Calculated properties

Crystal, Space group, System, Method, Remark, Result
3C-SiC, -, "Na-on-Si substitution (Na_Si), charge q = 0, 2S = 3", PBEsol (partly with r²SCAN force constants) + T-matrix and Boltzmann transport, "the same calculation in r2SCAN missed its lab check; leaves out scattering by the defect's spin or reorientation; may not be converged in the phonon mesh; the change in the bonds probably reaches beyond the atoms calculated; from a small supercell, whose images affect the defect strongly", defect concentration at which κ_latt(300 K) is 10% below its defect-free value 2.8e+18 per cm³; defect concentration at which κ_latt(300 K) is 50% below its defect-free value 5.9e+19 per cm³
corundum (Al2O3), -, "Cu-on-Al substitution (Cu_Al), q = -2, Cu displaced from the lattice site, without electron-phonon scattering, isotropic average", PBEsol (partly with r²SCAN force constants) + T-matrix and Boltzmann transport, the same calculation in r2SCAN missed its lab check on dopants that give free carriers; the defect's scattering is probably a little low; may not be converged in the phonon mesh, defect concentration at which κ_latt(300 K) is 10% below its defect-free value 2.2e+19 per cm³; defect concentration at which κ_latt(300 K) is 50% below its defect-free value 3.5e+20 per cm³
ZnInGaO4, No. 160, "vacancy on the O sublattice, ordered model, O site with 1 Ga and 3 Zn neighbors, q = +2, without phonon-carrier scattering, isotropic average", PBEsol (partly with r²SCAN force constants) + T-matrix and Boltzmann transport, "the same calculation in r2SCAN missed its lab check on dopants that give free carriers; the defect's scattering is probably a little low; the real, disordered material conducts heat much less well; a lower structure may have been missed; this charge state may not be the stable one", defect concentration at which κ_latt(300 K) is 10% below its defect-free value 2.3e+19 per cm³; defect concentration at which κ_latt(300 K) is 50% below its defect-free value 5.1e+20 per cm³
AlN, -, "P-on-N substitution (P_N), q = +1, S = 1/2, no electron-phonon scattering, orientational average", PBEsol (partly with r²SCAN force constants) + T-matrix and Boltzmann transport, the same calculation in r2SCAN missed its lab check on dopants that give free carriers; the defect's scattering is probably a little low; leaves out scattering by the defect's spin or reorientation; sensitive to a small gap between the defect's levels, defect concentration at which κ_latt(300 K) is 10% below its defect-free value 2.1e+18 per cm³; defect concentration at which κ_latt(300 K) is 50% below its defect-free value 3.1e+19 per cm³
diamond (C), -, "Fe interstitial defect (Fe_i), defect charge -1, spin moment 1 μB, phonon-electron scattering not included", r²SCAN + T-matrix and Boltzmann transport, "this method missed its lab check on dopants that give free carriers; leaves out scattering by the defect's spin or reorientation; rough, as its spin state depends on the k-points", defect concentration at which κ_latt(300 K) is 10% below its defect-free value 7.1e+17 per cm³; defect concentration at which κ_latt(300 K) is 50% below its defect-free value 7.8e+18 per cm³
InAs, -, "Sc-on-In substitution (Sc_In), uncharged", PBEsol (partly with r²SCAN force constants) + T-matrix and Boltzmann transport, the same calculation in r2SCAN missed its lab check; the host's gap nearly or wholly closes in this functional, defect concentration at which κ_latt(300 K) is 10% below its defect-free value 1e+19 per cm³; defect concentration at which κ_latt(300 K) is 50% below its defect-free value 1.7e+20 per cm³
zincblende Ge0.5Si0.5, No. 216, "B-on-Si substitution (B_Si), ordered model, q = -1, without phonon-carrier scattering", HSE06 (partly with r²SCAN force constants) + T-matrix and Boltzmann transport, "the same calculation in r2SCAN missed its lab check on dopants that give free carriers; the real, disordered material conducts heat much less well", defect concentration at which κ_latt(300 K) is 10% below its defect-free value 3.4e+19 per cm³; defect concentration at which κ_latt(300 K) is 50% below its defect-free value 6.9e+20 per cm³
InP, -, "Re-on-In substitution (Re_In), uncharged", r²SCAN + T-matrix and Boltzmann transport, this method missed its lab check, defect concentration at which κ_latt(300 K) is 10% below its defect-free value 8.4e+18 per cm³; defect concentration at which κ_latt(300 K) is 50% below its defect-free value 1.2e+20 per cm³
GaP, -, "Sb-on-P substitution (Sb_P), uncharged", r²SCAN + T-matrix and Boltzmann transport, this method missed its lab check, defect concentration at which κ_latt(300 K) is 10% below its defect-free value 2.1e+18 per cm³; defect concentration at which κ_latt(300 K) is 50% below its defect-free value 4.7e+19 per cm³
beta-Ga2O3, C2/m, "Fe on Ga's site, octahedral Ga site, charge +2, 3 unpaired electrons, no free-carrier scattering, averaged over directions", PBEsol (partly with r²SCAN force constants) + T-matrix and Boltzmann transport, the same calculation in r2SCAN missed its lab check on dopants that give free carriers; the defect's scattering is probably a little low; leaves out scattering by the defect's spin or reorientation; the change in the bonds probably reaches beyond the atoms calculated; sensitive to a small gap between the defect's levels, defect concentration at which κ_latt(300 K) is 10% below its defect-free value 7.4e+19 per cm³
GaN, -, "Mo-on-Ga substitution (Mo_Ga), charge state +1, 2 unpaired electrons, free-carrier scattering neglected, directionally averaged", HSE06 (partly with r²SCAN force constants) + T-matrix and Boltzmann transport, "the same calculation in r2SCAN missed its lab check on dopants that give free carriers; the defect's scattering is probably a little low; leaves out scattering by the defect's spin or reorientation; from a small supercell, whose images affect the defect strongly", defect concentration at which κ_latt(300 K) is 10% below its defect-free value 1.1e+19 per cm³; defect concentration at which κ_latt(300 K) is 50% below its defect-free value 1.8e+20 per cm³
rutile SnO2, -, "N-on-O substitution (N_O), zero charge, 1 unpaired e⁻, directional avg.", r²SCAN + T-matrix and Boltzmann transport, this method missed its lab check; leaves out scattering by the defect's spin or reorientation, defect concentration at which κ_latt(300 K) is 10% below its defect-free value 3.5e+20 per cm³